Simulation summary

Task: estimate the r²SCAN result for an O vacancy with added H near the interface of orthorhombic Hf0.5Zr0.5O2(100) on amorphous SiO2 (0.3 Å into the orthorhombic Hf0.5Zr0.5O2 from interface 1) (remark: one site in one model; the passivant doesn't stay bonded at the defect; its depth differs with its charge; this method missed its lab check).
Answer: O-H bond length, charge state +3 0.983 Å, harmonic ν(O-H) at charge state +3 3349 cm-1, anharmonic O-H stretch vibration wavenumber, q = +3 3049 cm-1, harmonic ω(O-D) at charge state +3 2438 cm-1 and anharmonic stretch wavenumber of the O-D bond, charge +3 2280 cm-1